Na3POS3 (Cmc21)
functional: DFT-r2SCAN
maximum polar LO phonon wavenumber: 1058 cm-1

Fe5Ga (#65)
functional: DFT-r2SCAN
remark: without LO-TO splitting
highest-frequency Γ mode without LO–TO splitting: 301 cm-1

RbGe3TaO9 (P-6c2)
functional: DFT-HSE06
high-frequency dielectric constant: 2.89
refractive index: 1.70
optical anisotropy Δn: 0.059
electronic zero-frequency reflectivity R(0): 0.067
electronic dipole polarizability: 20.4 Å³ per formula unit

MgZn2O3 (Cc), at 300 K
functional: DFT-r2SCAN
lattice thermal conductivity along the a axis: 28 W/m-K
LTC along the b-axis: 23 W/m-K
lattice thermal conductivity along [001]: 29 W/m-K

Na2S5 (Pnma), holes
functional: r2SCAN + SOC
absolute Seebeck coefficient S(T = 900 K) at doping level N = 1e+18 cm⁻³: 766 μV K⁻¹
absolute Seebeck coefficient S(T = 900 K) at doping level N = 1e+19 cm⁻³: 567 μV K⁻¹
absolute Seebeck coefficient S(T = 900 K) at doping level N = 1e+20 cm⁻³: 369 μV K⁻¹
absolute Seebeck coefficient S(T = 900 K) at doping level N = 1e+21 cm⁻³: 177 μV K⁻¹

LiBeP (P4/nmm)
functional: HSE06 + SOC
intrinsic σ/τ at 900 K: 0.00017 ×10¹⁸ per Ω m s

YAlS3 (Pnma), holes
functional: r2SCAN + SOC
absolute Seebeck coefficient S(T = 600 K) at doping level N = 1e+18 cm⁻³: 614 μV K⁻¹
absolute Seebeck coefficient S(T = 600 K) at doping level N = 1e+19 cm⁻³: 418 μV K⁻¹
absolute Seebeck coefficient S(T = 600 K) at doping level N = 1e+20 cm⁻³: 235 μV K⁻¹
absolute Seebeck coefficient S(T = 600 K) at doping level N = 1e+21 cm⁻³: 96 μV K⁻¹

C4H4CuN4O6 (#53)
functional: r2SCAN+rVV10
RMS atomic displacement (Cu, a axis, 298 K): 0.092 angstrom
RMS atomic displacement (Cu, b axis, 298 K): 0.143 angstrom
u_rms,∥c(Cu, 298 K): 0.119 angstrom
RMS atomic displacement (C, a axis, 298 K): 0.106 angstrom
RMS atomic displacement (C, b axis, 298 K): 0.146 angstrom
u_rms,∥c(C, 298 K): 0.153 angstrom